Calculated properties

crystal  space group  functional  result
cubic erbium nickel silicide (Er₃Ni₆Si₂)  Im3̄m  r2SCAN  average Bader volume of Er 15.9 Å³; average Bader volume of Ni 13.3 Å³; average Bader volume of Si 16.3 Å³
GeSe  R-3m  r²SCAN+rVV10  average Bader volume of Ge 17.4 Å³; average Bader volume of Se 30.1 Å³
Tm3Pt  Pnma  r2SCAN  average Bader volume of Tm 22.6 Å³; average Bader volume of Pt 36.1 Å³
tetragonal nickel germanide (NiGe)  P4/nmm  r2SCAN  average Bader volume of Ni 11.8 Å³; average Bader volume of Ge 14.1 Å³
tetragonal barium nickel phosphide (BaNi₈P₄)  I4/m  r2SCAN  average Bader volume of Ba 23.8 Å³; average Bader volume of Ni 11.1 Å³; average Bader volume of P 15.6 Å³
triclinic cadmium cobalt oxide (Cd₂Co₃O₈)  P1̄  r²SCAN+U  average Bader volume of Cd 14.8 Å³; average Bader volume of Co 6.7 Å³; average Bader volume of O 11.4 Å³
tetragonal intermetallic Ba₂MgPd₄Sn₃  P4̄m2  r2SCAN  average Bader volume of Ba 26.5 Å³; average Bader volume of Mg 8.2 Å³; average Bader volume of Pd 26.6 Å³; average Bader volume of Sn 25.1 Å³
Ca2AgAu4Ge3  P-4m2  r2SCAN  average Bader volume of Ca 14.6 Å³; average Bader volume of Ag 19.9 Å³; average Bader volume of Au 25.4 Å³; average Bader volume of Ge 19.2 Å³
tetragonal rubidium cadmium hydride (Rb₃CdH₅)  I4/mcm  r2SCAN  average Bader volume of Rb 29.8 Å³; average Bader volume of Cd 25.2 Å³; average Bader volume of H 15.5 Å³
monoclinic C₁₈H₁₆  P2₁/c  r²SCAN+rVV10  average Bader volume of C 11.4 Å³; average Bader volume of H 6.5 Å³
orthorhombic gadolinium lutetium vanadium oxide (Gd₃LuV₄O₁₆)  C222  r2SCAN  average Bader volume of Gd 13.8 Å³; average Bader volume of Lu 11.6 Å³; average Bader volume of V 7.4 Å³; average Bader volume of O 15.1 Å³
trigonal Hf₆C₂N₃  P3̄1m  r2SCAN  average Bader volume of Hf 13.6 Å³; average Bader volume of C 12.5 Å³; average Bader volume of N 12.2 Å³
orthorhombic platinum copper boride (Pt₂Cu₅B)  Pbam  r2SCAN  average Bader volume of Pt 16.8 Å³; average Bader volume of Cu 11.1 Å³; average Bader volume of B 6.7 Å³
monoclinic GeIrS₃  P2₁/m  r²SCAN+rVV10  average Bader volume of Ge 14.2 Å³; average Bader volume of Ir 15.4 Å³; average Bader volume of S 21.3 Å³
monoclinic intermetallic MgTi₂Pd₈  C2/m  r2SCAN  average Bader volume of Mg 5.6 Å³; average Bader volume of Ti 9.4 Å³; average Bader volume of Pd 17.8 Å³
tetragonal Y₅PTe₄  I4/mmm  r²SCAN+rVV10  average Bader volume of Y 17.1 Å³; average Bader volume of P 34.1 Å³; average Bader volume of Te 39.4 Å³